Calculated properties

With vdW-DF, we obtain for tetragonal GaMnGe (P4/nmm) (uniaxially strained by -2.4% along [100]) (remark: doubtful) a total energy per atom referenced to zero strain of 1.885 meV atom⁻¹. Calculations on monoclinic C2H6Zn (P21/c) (pressure: 1.5 GPa) with SOGGA yield a theoretical band-gap energy of 4.09 eV.